Simulation summary

Formula; Symmetry; Method; net spin moment [μB/atom]
PbFe4SbO8; P1; r2SCAN; 0.00